Calculated properties

We ran r²SCAN on B1 Ba2 I1 N2 (R-3m, no. 166) (remark: without LO-TO splitting) and found that its ω_max(Γ) is 1728 1/cm.